[HSE06 hybrid DFT] polar orthorhombic HfO2 (space group 29) with cation-site Ni at 9.38% and compensating O vacancies on 4.69% of the O sublattice, unstressed, disorder represented by a single Hf29Ni3O61 quasirandom cell (remark: not checked against measurements): a = 5.210 Å, b = 5.032 Å, c-axis length = 5.065 Å
[transition-state theory on ωB97M-V//PBE0-D3(BJ)] gas-phase reaction AlCp3 + H2O → AlCp2(OH) + CpH (remark: not checked against measurements; the reactants first form a complex; the barrier from the reactants' complex may be much higher): decadic logarithm of the rate per molecule (s⁻¹) at T = 200 °C with 100 Pa of the co-reactant = 4.6, decadic logarithm of the rate per molecule (s⁻¹) at T = 300 °C with 100 Pa of the co-reactant = 4.0, decadic logarithm of the rate per molecule (s⁻¹) at T = 400 °C with 100 Pa of the co-reactant = 3.7
[harmonic transition-state theory on optB88-vdW//rev-vdW-DF2] the reaction CH2C(CH2)N* → CH2CN* + CH2* on Cu(111) (remark: the same calculation in rev-vdW-DF2 missed its lab check on barriers): decadic logarithm of the forward rate coefficient in s⁻¹ at 200 °C = 1.2, decadic logarithm of the forward rate coefficient in s⁻¹ at 300 °C = 3.5, decadic logarithm of the forward rate coefficient in s⁻¹ at 400 °C = 5.0, common logarithm of the rate constant of the back reaction in s⁻¹ per site, at 300 °C and unit coverages = 7.2
[r2SCAN meta-GGA] non-crystalline Ga-Zn oxide of metal composition Ga:Zn = 1:2, Zn atom (bonded to 4 O; 2.61 Å from the defect) at interstitial H (charge +1; as a hydroxyl; nearest metals Zn at 2.3 Å, Zn at 2.4 Å, Ga at 2.5 Å, Zn at 2.5 Å and Zn at 2.6 Å) (remark: such values missed their lab check; a learned potential made the glass): C_Q(⁶⁷Zn) = 16.4 MHz, quadrupole asymmetry parameter η = 0.30